Computed values

| Compound | Space group | System | Functional | Remark | Result |
|---|---|---|---|---|---|
| graphite(0001) | - | one impact of a neutral 5 eV Ar atom, incident at 60° from the normal, on a line that passes 1.74 Å from C at the top and 1.03 Å from C at the top, slab at 0 K, depths below the host's highest atom, negative above it | r2SCAN molecular dynamics | one trajectory, not a mean | distance from the projectile to its nearest atom (at 88.4 fs) 2.74 Å; distance from the projectile to its nearest atom (at 119.6 fs) 3.27 Å; distance from the projectile to its nearest atom (at 135.2 fs) 3.40 Å; distance from the projectile to its nearest atom (at 150.7 fs) 3.48 Å; distance from the projectile to its nearest atom (at 181.9 fs) 3.81 Å |
| isolated neutral Ga–Ru diatomic system | - | lowest electronic state found, spin-unrestricted | scalar-relativistic CCSD(T) | unlike r2SCAN's | net number of unpaired spins (2 Å apart) 3 |
| reaction HBr* + O* → OH* + Br* on W(110) | - | - | harmonic transition-state theory on optB88-vdW//rev-vdW-DF2 | the same calculation in rev-vdW-DF2 missed its lab check on barriers; no saddle, as the path falls straight to the products | log10 of the forward rate constant in s⁻¹ (200 °C, per site at unit coverages) 13.0; log10 of the forward rate constant in s⁻¹ (300 °C, per site at unit coverages) 12.7; log10 of the forward rate constant in s⁻¹ (400 °C, per site at unit coverages) 12.6; log10 of the backward rate constant in s⁻¹ (300 °C, per site at unit coverages) 4.4 |
| Al | Fm-3m | brittle cleavage along a (111) sheet of Zr solutes occupying Al lattice sites, 3.63 Zr per nm² or 1 per 4 primitive cells of the plane, neutral cell, cut between atomic planes 2.30 Å apart | RPBE on rescaled r2SCAN geometries | the same calculation in r2SCAN missed its lab check | change in the relaxed work of separation per Zr atom (its segregation energy from the crystal to the new surface, negative if it embrittles) 0.26 eV; relative change in the relaxed work of separation (from the pure crystal's) 9.7 % |
| Al in place of one Si atom 0.6 Å below the Si-terminated hexagonal MoSi2(10-11) surface | - | - | rev-vdW-DF2 | this method missed its lab check on pure metals | substitution energy (Al taken from solid Al, Si returned to solid Si) -0.07 eV; segregation energy (from the like site 4.5 Å deep, negative if this site is favored) -0.14 eV |
| reaction HCl* → Cl* + H* on Si-terminated CoSi2(111) precovered with 5.4 SiCl per nm² | - | 1.12 nm² cell | RPBE//rev-vdW-DF2 | the reactant is unbound in this method, so this means little | activation barrier from the adsorbed reactant 0.37 eV |
| a free-standing (110) film of 6 cation layers cut from tetragonal (P42/nmc) ZrO2 | - | indexed on a 3.6 × 3.6 × 5.2 Å cell, with 2 × (O replaced by NH) on each face per 26 Å² cell | r2SCAN+rVV10 | not checked against measurements; it may have no barrier to the lower form; only metastable | surface energy (mean of both faces, relative to the crystal and free NH3 and H2O at 0 K) 3.24 J/m²; energy relative to the bulk monoclinic (P21/c) phase and free NH3 and H2O at 0 K 952.8 meV per cation; energy change from the bare film (per O replaced by NH, taking up NH3 and giving off H2O, negative if favorable) 0.911 eV; energy above the lowest structure found for this film 91 meV per cation |
| isolated neutral B–Au diatomic system | - | lowest electronic state found, relative to the separate atoms | scalar-relativistic r2SCAN | not checked against measurements | interaction energy (1.1 Å apart) 23.87 eV; interaction energy (1.2 Å apart) 12.84 eV; interaction energy (1.3 Å apart) 5.944 eV; interaction energy (1.4 Å apart) 1.631 eV; interaction energy (1.5 Å apart) -1.026 eV; interaction energy (1.6 Å apart) -2.603 eV |
| Al<sub>3</sub>Sc | Pm-3m | oxygen interstitial, most stable site, O next to 3 Al and 1 Sc, O taken from H2O with release of H2 | PBEsol on rescaled r2SCAN geometries | not checked against measurements | solution energy (without zero-point energy) -0.26 eV; solution energy (with zero-point energy from r2SCAN) -0.47 eV |
| bare bixbyite In<sub>2</sub>O<sub>3</sub>(111) surface | - | reaction In* + MoF6(g) → [1 Mo in In's place, with 3 F adsorbed]* + InF3(g) at a top In atom (originally bonded to 5 O), 1.78 nm² cell | rev-vdW-DF2//r2SCAN+rVV10 | not checked against measurements | reaction energy of the conversion -0.83 eV |
| hydroxylated monoclinic HfO2(-111), with 2.3 terminal OH and 2.3 bridging OH per nm² | - | recoil ejection of OH from the surface, kick along the outward normal to the group OH as a whole, which has 1 O-Hf bond to the surface and whose O lies 0.57 Å below the highest atom, 1.31 nm² cell at 0 K | PBEsol on r2SCAN geometries | not checked against measurements | frozen-atom removal energy (to take neutral OH far away with every atom frozen) 6.25 eV |
| Fe | Im-3m | in tension along [111], other stresses relaxed | DFT-PBEsol | past the first instability in PBEsol | shortest Fe-Fe distance (among the unstrained crystal's neighbours, at the highest stress) 2.39 Å; longest Fe-Fe distance (among the unstrained crystal's neighbours, at the highest stress) 3.14 Å |
| cyclo[CH<sub>2</sub>CH<sub>2</sub>CH<sub>2</sub>CH<sub>2</sub>CHCH]* + * → cyclo[CH<sub>2</sub>CH<sub>2</sub>CH<sub>2</sub>CHCHCH]* + H* over Ru(10-15) | - | - | harmonic transition-state theory on optB88-vdW//rev-vdW-DF2 | the same calculation in rev-vdW-DF2 missed its lab check on barriers | log10 of the forward rate constant in s⁻¹ (200 °C) 12.9; log10 of the forward rate constant in s⁻¹ (300 °C) 12.9; log10 of the forward rate constant in s⁻¹ (400 °C) 13.0; log10 of the backward rate constant in s⁻¹ (300 °C, per site at unit coverages) 6.7; log10 of the reaction probability per collision from the gas (300 °C) 0.0 |
| a free-standing (010) film of 6 cation layers cut from polar orthorhombic (Pca21) Hf0.5Zr0.5O2 | - | polar axis c, Hf and Zr in alternate planes, 1×2 cell, bare | HSE06 on r2SCAN+rVV10 geometries | not checked against measurements; it may have no barrier to the lower form; only metastable; the k-mesh can miss a band edge | ionisation energy (mean of both faces) 8.11 eV; electron affinity (mean of both faces) 2.86 eV; calculated band gap (counting any surface states) 5.25 eV |
| tetragonal P42/nmc ZrO<sub>2</sub> with Ti substituting 6.25% of the cations | - | stress-free, one quasi-random Zr30Ti2O64 cell | DFT (LDA) | the same calculation in r2SCAN+rVV10 missed its lab check | energy relative to the polar Pca21 phase 7.2 meV per formula unit |
| GeSi3 | P-4m2 | H on Ge's site, an ordered alloy | DFT-HSE06 | a further charge may be stable; this method missed its lab check | highest stable charge 0.00 e; lowest stable charge -1 e |
| BH<sub>2</sub> adsorbed on Mo(110) already carrying 6.2 Br adatoms per square nanometre | - | 1.12 nm² cell | rev-vdW-DF2 | - | shortest bond from adsorbate B to surface Mo 2.20 Å; shortest bond from adsorbate H to surface Mo 1.87 Å; longest B-H bond length within the adsorbate 1.31 Å |
| aqueous cleavage of the Si-O bond of Si(OSi(OH)3)F2-OSi(OH)3 (a cluster model of SiO2) by F⁻ | - | 3 further explicit waters, etchant at 1 mol/L, an alternative to the lowest path found, associative path | ωB97M-V/SMD//B3LYP-D4 | this method missed its lab check | Gibbs energy barrier at 25 °C (largest rise from the reactants or any minimum reached first) 56.7 kJ/mol |
| D022 Al<sub>3</sub>V | - | r2SCAN structure | PBEsol + Boltzmann transport with a constant mean free path | the same calculation in r2SCAN missed its lab check; the mean Hall coefficient's sign depends on the scattering that is assumed | ordinary weak-field Hall coefficient at 295 K (negative if electron-like) (field along a) -9.42 ×10⁻¹⁰ m³/C; ordinary weak-field Hall coefficient at 295 K (negative if electron-like) (field along c) 58.9 ×10⁻¹⁰ m³/C; ordinary weak-field Hall coefficient at 295 K (negative if electron-like) (averaged over directions) 13.4 ×10⁻¹⁰ m³/C |
| dissociation of adsorbed CHCHC into CHCC* and H* on Al-terminated Al<sub>3</sub>Ta(110) | - | - | r2SCAN+rVV10//rev-vdW-DF2 | not checked against measurements | reaction energy (each species adsorbed separately) 0.27 eV |
| [SnF<sub>3</sub>(OH)<sub>3</sub>]2- (solvent: water) | - | octahedral, singlet | B3LYP-D4/C-PCM with no outer waters | - | O-H bond length of the most positive H 0.969 Å; zero-point energy 113.2 kJ/mol; coordination number of Sn 6 |
| α-quartz SiO2 | P3221 | Fe on Si's site, charge -1, spin 5/2, about C2 symmetry, nucleus: Si with 4 O at 1.58 to 1.63 Å, 3.14 Å from the atom with the most spin, mean of 2 alike | PBEsol on HSE06 geometries | the isotropic part lacks core polarization | isotropic ²⁹Si hyperfine coupling a -7.33 MHz; axial ²⁹Si hyperfine coupling b (A∥ = a + 2b) -0.75 MHz |
| wurtzite AlN | P6<sub>3</sub>mc | titanium atom occupying an aluminum lattice site, charge +1 | DFT-r2SCAN | such values missed their lab check | initial-state N 1s binding-energy shift from the perfect crystal (mean over 3 atoms 1.9 Å from the defect's centre, the lower in value of 2 sorts there) 1.06 eV; initial-state N 1s binding-energy shift from the perfect crystal (one atom 1.9 Å from the defect's centre, the higher in value of 2 sorts there) 1.14 eV; initial-state N 1s binding-energy shift from the perfect crystal (one atom 3.0 Å from the defect's centre) 0.66 eV |
| an α-In2Se3-type monolayer of In2S3 | - | relaxed from a polar start, fourfold metal below and sixfold above | DFT (LDA) | not checked against measurements; another form is lower than the polar one | lattice constant 3.825 Å; thickness between its outer atomic planes 6.32 Å; height of the middle anion above the metals' mean 0.390 Å; out-of-plane 2D polarization (positive upward) -13.56 pC/m; electrostatic potential step (vacuum above minus below) -1.531 V |